First-principles data

Pt₄Zr₃Si₄ (Immm, No. 71) was studied in DFT-r2SCAN, where its ε2^inter(0.5 eV) equals 62, its ε2^inter(0.75 eV) equals 30, its ε2^inter(1 eV) equals 22, its ε2^inter(1.25 eV) equals 22, its ε2^inter(1.5 eV) equals 23 and its ε2^inter(2 eV) equals 18.